formula  case  functional  remark  result
Mo(110) with a (2×1) overlayer of 0.5 ML O in threefold hollow sites  reaction HfCp(NMe2)3 → C11H22HfN3* + H* (by C-H scission, on the surface's metal atoms; HfCp(NMe2)3 = (cyclopentadienyl)tris(dimethylamido)hafnium), in-plane cell area 1.12 nm²  rev-vdW-DF2//r2SCAN+rVV10  r2SCAN+rVV10 missed its lab check on barriers; a lower path may exist; other bonds change too  transition-state energy (relative to the separated reactants) -0.81 eV
OH-terminated amorphous SiO<sub>2</sub> (4.1 OH nm⁻²)  bis(N,N'-diisopropylacetamidinato)manganese adsorbed on a full inhibitor layer of (dimethylamino)trimethylsilane (bound by SiMe3(NMe2) + H* → SiC3H9* + C2H7N; 2.8 per nm²), in-plane cell area 1.45 nm²  optB88-vdW//r2SCAN+rVV10  not checked against measurements; one patch of a glass that a learned potential made; the slab has a lower form  molecular adsorption energy (negative if bound) -1.29 eV
OH-terminated amorphous HfO<sub>2</sub> (6.7 OH nm⁻²)  (cyclopentadienyl)tris(dimethylamido)hafnium adsorbed on a full inhibitor layer of trimethoxy(phenyl)silane (bound by SiPh(OMe)3 + H* → SiC8H11O2* + CH4O; 2.5 per nm²), in-plane cell area 1.19 nm²  transition-state theory on ωB97M-V//r2SCAN+rVV10  not checked against measurements; one patch of a glass that a learned potential made; with estimated vibrations  Arrhenius activation energy of molecular desorption (250 °C) 0.80 eV; log10 of the rate constant of molecular desorption in s⁻¹ (150 °C) 9.6; log10 of the rate constant of molecular desorption in s⁻¹ (250 °C) 11.4; log10 of the rate constant of molecular desorption in s⁻¹ (350 °C) 12.6
clean (111) facet of Cu  reaction Hf(NMe2)4 → C8H23HfN4* + H* (by C-H scission; Hf(NMe2)4 = tetrakis(dimethylamido)hafnium) at a full inhibitor layer of octylphosphonic acid (bound by OctPO3H2 → PC8H18O3* + ½ H2; 5.4 per nm²), less one molecule per cell,, A = 1.48 nm², P = 10 Pa  transition-state theory on rev-vdW-DF2//r2SCAN+rVV10  not checked against measurements; from a constrained structure, not a true saddle; the inhibitors move aside, over an unknown barrier; the reference layer relaxed to a lower form; with estimated vibrations  log10 of the rate constant of the reaction from the adsorbed state in s⁻¹ (250 °C) -38.9
Si<sub>0.5</sub>Ge<sub>0.5</sub>(100) with OH on each dimer's Si and H on its Ge, on alternate sides of the row  reaction O-[C3H9Si]* + Hf(NMe2)4 → O-Hf(NMe2)3* + [C3H9Si]NMe2 (Hf(NMe2)4 = tetrakis(dimethylamido)hafnium) at a full inhibitor layer of (dimethylamino)trimethylsilane (bound by SiMe3(NMe2) + H* → SiC3H9* + C2H7N; 3.3 per nm²), in-plane cell area 1.22 nm²  ωB97M-V//r2SCAN+rVV10  not checked against measurements; from a constrained structure, not a true saddle; one random arrangement of the alloy  transition-state energy (relative to the separated reactants) 2.25 eV; activation barrier (from the adsorbed state) 2.96 eV
amorphous Ta2O5 with 4.7 OH per nm², carrying the product of O-H* + Mo(NtBu)2(NMe2)2 → O-Mo(NtBu)2(NMe2)* + HNMe2  H2 adsorbed, 1.27 nm² cell  transition-state theory on rev-vdW-DF2//r2SCAN+rVV10  not checked against measurements; one patch of a glass that a learned potential made; the reference surface relaxed to a lower form; the slab has a lower form  log10 of the rate constant of molecular desorption in s⁻¹ (350 °C) 13.0; log10 of the rate constant of molecular desorption in s⁻¹ (450 °C) 13.0
bare TiN(100)  SiH3(NSi2H6) adsorbed on a full inhibitor layer of aniline (bound by aniline → C6H6N* + ½ H2; 4.5 per nm²), less one molecule per cell,, 1.78 nm² cell  r2SCAN+rVV10  not checked against measurements  molecular adsorption energy (negative if bound) -1.21 eV
a-MoO<sub>3</sub> surface (4.1 OH nm⁻²) representing the native oxide of molybdenum  reaction [C6H5N]H* + Ru(EtCp)2 → [C6H5N]Ru(EtCp)* + EtCpH (Ru(EtCp)2 = bis(ethylcyclopentadienyl)ruthenium) at a full inhibitor layer of aniline (bound by aniline + OH* → C6H6N* + H2O; 2.7 per nm²), less one molecule per cell,, A = 1.46 nm², P = 10 Pa  transition-state theory on r2SCAN+rVV10  not checked against measurements; one patch of a glass that a learned potential made; with estimated vibrations  log10 of the prefactor of the reaction from the adsorbed state in s⁻¹ (250 °C) 13.0; log10 of the rate constant of the reaction from the adsorbed state in s⁻¹ (250 °C) -8.7
clean (0001) facet of Ru  reaction MoO2(acac)2 → C10H13MoO6* + H* (by C-H scission; MoO2(acac)2 = bis(acetylacetonato)dioxomolybdenum), in-plane cell area 1.57 nm²  r2SCAN+rVV10  this method missed its lab check on barriers; a bond of the adsorbed molecule is much longer than in the gas; a structure isn't fully relaxed  activation barrier (from the adsorbed state) 0.17 eV
bare W(110)  reaction [C6H12BO2]* + Hf(NMe2)4 → NMe2* + [C6H12BO2]Hf(NMe2)3* (Hf(NMe2)4 = tetrakis(dimethylamido)hafnium) at a full inhibitor layer of pinacolborane (bound by HBpin → BC6H12O2* + ½ H2; 2.7 per nm²), 1.48 nm² cell  rev-vdW-DF2//r2SCAN+rVV10  not checked against measurements; from a constrained structure, not a true saddle  transition-state energy (relative to the separated reactants) 4.26 eV; activation barrier (from the adsorbed state) 4.92 eV
bare NiSi(010) slab cut from the Pnma cell with b as its shortest edge  reaction MoO2Cl2 → MoO2Cl* + Cl*, in-plane cell area 1.13 nm²  RPBE//r2SCAN+rVV10  r2SCAN+rVV10 missed its lab check on barriers; a higher saddle may lie on the way; a structure isn't fully relaxed; includes a rearrangement of the surface; its electronic state is in doubt; the adsorbed molecule has a nearly broken bond; the path was followed in a higher electronic state; the saddle may be that of another motion; the slab has a lower form  activation barrier (from the adsorbed state) 1.21 eV
w-CoO(0001) with a bridging OH density of 5.7 × 10¹⁴ cm⁻² (Co native oxide model)  tricarbonyl(trimethylenemethane)ruthenium adsorbed on a full inhibitor layer of (dimethylamino)trimethylsilane (bound by SiMe3(NMe2) + H* → SiC3H9* + C2H7N; 2.8 per nm²), less one molecule per cell,, in-plane cell area 1.40 nm²  optB88-vdW//r2SCAN+rVV10  not checked against measurements; this method nearly closes the oxide's gap  molecular adsorption energy (negative if bound) -0.96 eV
hydroxylated monoclinic ZrO2(-111), with 4.5 bridging OH per nm², carrying the product of O-H* + MoO2(acac)2 → O-MoO2(acac)* + Hacac  reaction MoO2(acac)* + H2 → MoHO2* + Hacac, 1.33 nm² cell  r2SCAN+rVV10  -  zero-point correction to the transition-state energy (relative to the separated reactants) 0.13 eV
2×1 reconstruction of Si(100) with one NH<sub>2</sub> and one H coadsorbed on each dimer and NH<sub>2</sub> at the same end of every dimer in a row  reaction [C4H9S]* + HfCl4 → Cl* + [C4H9S]HfCl3 at a full inhibitor layer of butanethiol (bound by BuSH + NH2* → C4H9S* + NH3; 3.4 per nm²), A = 1.18 nm², P = 10 Pa  transition-state theory on HSE06-D3(BJ)//r2SCAN+rVV10  not checked against measurements; the separated products may be too high; with estimated vibrations  Arrhenius activation energy of desorption of the gaseous product (250 °C) 1.07 eV; log10 of the rate constant of desorption of the gaseous product in s⁻¹ (250 °C) 9.1
hydroxylated h-La<sub>2</sub>O<sub>3</sub>(0001) with 10.0 OH nm⁻²  tetrakis(dimethylamido)hafnium adsorbed on a full inhibitor layer of aniline (bound by aniline + OH* → C6H6N* + H2O; 3.3 per nm²), A = 1.20 nm², P = 10 Pa  transition-state theory on HSE06-D3(BJ)//r2SCAN+rVV10  not checked against measurements; the slab has a lower form; the surface has many forms, and lower ones may exist; with estimated vibrations  log10 of the equilibrium fractional coverage by the intact molecule, ignoring reactions (250 °C) -7.9
Ge(100) (2×1) reconstructed surface with every dimer atom capped by one H  Si2H6 adsorbed, in-plane cell area 1.28 nm²  transition-state theory on r2SCAN+rVV10  not checked against measurements  Arrhenius activation energy of molecular desorption (250 °C) 0.26 eV; log10 of the prefactor of molecular desorption in s⁻¹ (250 °C) 15.5; log10 of the rate constant of molecular desorption in s⁻¹ (150 °C) 12.4; log10 of the rate constant of molecular desorption in s⁻¹ (250 °C) 13.0
OH-passivated 4H-SiC(0001) (one Si–OH bond per topmost Si)  tetrakis(tert-butoxo)hafnium adsorbed, in-plane cell area 1.80 nm²  transition-state theory on r2SCAN+rVV10  not checked against measurements; on the hexagonally stacked one of this polytype's two terraces  Arrhenius activation energy of molecular desorption (250 °C) 0.77 eV; log10 of the prefactor of molecular desorption in s⁻¹ (250 °C) 19.4; log10 of the rate constant of molecular desorption in s⁻¹ (150 °C) 10.2; log10 of the rate constant of molecular desorption in s⁻¹ (250 °C) 11.9; log10 of the rate constant of molecular desorption in s⁻¹ (350 °C) 13.1